DFT results

HSE06 hybrid DFT predicts that Mg<sub>3</sub>RhPt<sub>2</sub>In<sub>3</sub> [P31m, No. 157] has a near-Fermi-level density of states (DOS, window half-width ≈ 0.4 eV) of 0.357 states/eV per atom.
PBEsol+DMFT gives the (100) surface plane of CoNi<sub>4</sub> [C2/m, No. 12] (7.1 Å thick film) a largest local d moment surviving at long times in the paramagnet of 1.327 Bohr magnetons, a largest instantaneous d-electron local moment of 1.776 Bohr magnetons and a quasiparticle mass enhancement of 3.076.
DFT-LDA predicts that the (100) surface plane of Ga<sub>3</sub>N<sub>2</sub>P [Imm2, No. 44] (10.2 Å thick film) has a CBM depth below vacuum of 4.28 eV.
rMS-RPBEl predicts that the (010) surface of In3AsS3 [Cm] (4.0 Å film) (remark: doubtful: it includes the strain energy of another functional's geometry) has a surface energy of 0.19 J m⁻².
M06-HF predicts that the S<sub>Hg</sub> (q = 0) defect in HgS [P4<sub>2</sub>/mnm, No. 136] (32-atom simulation cell) (remark: doubtful) has a calculated largest spacing between adjacent energy levels near the Fermi level of 5.012 eV. When undoped HgS (P3121) is measured, the band gap is 2.1 eV (red form).
r2SCAN meta-GGA predicts that the (110) surface plane of NbCrN [P4/nmm, No. 129] (4.2 Å thick film) has an E<sub>vac</sub> − E<sub>F</sub> of 3.76 eV.
TM predicts that the Al<sub>Pt</sub> (q = 0) defect in Co<sub>2</sub>PtNiAl<sub>4</sub> [R-3m, No. 166] (32-atom simulation cell) has a near-Fermi-level density of states (DOS, window half-width ≈ 0.4 eV) of 0.380 states/eV per atom, a spin polarization near the Fermi level of -10.14 % and a largest single-site spin moment (m<sub>max</sub>) of 1.021 Bohr magnetons.
r2SCAN meta-GGA predicts that a neutral O interstitial in Ga3NP2 [R3] (24-atom cell) has a largest host-atom relaxation distance of 0.424 Å.